We ran hybrid DFT (HSE06) on ZrAuGa in F-43m, #216 and found that its formation energy per atom is -0.63 eV/atom.